Simulation summary

rhombohedral CuPt3 (space group R-3m), (11-20) face, 8.2-Å-thick slab
functional: r2SCAN+SOC
density of states within about 0.2 eV of the Fermi level: 1.324 states/eV per atom